Computed values

When the Ru_Mg defect in chalcopyrite magnesium silicon phosphide (1-in-10 replacement) is calculated with WC (remark: doubtful: it includes the strain energy of another functional's geometry), the energy of substitution is 2.3 eV.
We ran PET-MAD-S 1.6 (machine-learned potential) on the Cl_Br defect (next to 3 Na and 3 Sn) in a sheet of sodium tin bromide (1-in-12 replacement) and found that its energy of substitution is -0.3 eV.
When the Rb_Ba defect in CaBaLi₂P₂ (P-3m1, No. 164) (1-in-4 replacement) is calculated with PET-MAD-S 1.6 (machine-learned potential), the energy of substitution is 2.2 eV.
When the I_Se defect (site 1 of 2) in Pb₄SSe₃ (Cmmm, No. 65) (1-in-12 replacement) is calculated with MACE-MPA-0 (machine-learned potential), the energy of substitution is 0.3 eV.